Computed values

HSE06 hybrid DFT predicts that aluminum at the zinc position (AlZn) (site 3 of 4) in MgZn2O3 (Amm2, orthorhombic) (1 in every 8 substituted) (remark: doubtful: it includes the strain energy of another functional's geometry) has a ΔE_sub of -1.9 eV. MACE-MPA-0 (machine-learned potential) predicts that indium at the bismuth position (InBi) in BaPd4Bi2 (P42/mnm, tetragonal) (1 in every 8 substituted) has a ΔE_sub of -0.3 eV.